Computed values

r²SCAN, of the electrons alone, at long wavelengths predicts that BaZn2O3 [Pna21] has a birefringence of 0.029 and a refractive index of 2.001.
phonons alone in PBEsol, with the spins held in order, at 300 K predicts that Pr2Co14Al3 [No. 166] has a phonon-limited mean free path of electrons at 300 K of 6.1 nm and a phonon-limited resistivity at 300 K of 47.38 μΩ cm.
HSE06 gives CaLa4Si3O13 [No. 147] a theoretical band gap of 6.39 eV.
r²SCAN+U gives CuAl2O4 [I41/amd] a free path beyond which half of the heat is carried at 300 K by the Boltzmann equation in r2SCAN+U of 7.9 nm and a share of the heat-carrying phonons' scattering that is by four-phonon collisions at 300 K by the Boltzmann equation in r2SCAN+U of 9.0 %.
r²SCAN gives Y2SiTe [No. 166] a formation energy of -1.30 eV/atom.
HSE06 gives AgCd2GaS4 [No. 31] a theoretical least direct gap of 2.22 eV and a theoretical band gap with spin-orbit coupling of 2.22 eV. When it is measured, the optical gap is 2.15 eV (orthorhombic, 300 K).
r²SCAN+U predicts that Y3FeO6 [No. 148] has a density of 5.09 g/cm³.
r²SCAN predicts that CuAl5S8 [No. 111] has a formation energy of -1.15 eV/atom.